DFT results

At the transition-state theory on HSE06-D3(BJ)//r2SCAN+rVV10 level, the reaction [C7H5O2]* + Hf(NMe2)4 → NMe2* + [C7H5O2]Hf(NMe2)3* (Hf(NMe2)4 = tetrakis(dimethylamido)hafnium) at a full inhibitor layer of benzoic acid (bound by PhCOOH + OH* → C7H5O2* + H2O; 5.0 per nm²) on amorphous HfO2 with 6.7 OH per nm² (1.19 nm² cell, gas at 10 Pa) (remark: not checked against measurements; from a constrained structure, not a true saddle; one patch of a glass that a learned potential made; with estimated vibrations) shows a log10 of the rate constant of the reaction from the adsorbed state in s⁻¹ (250 °C) of -58.6.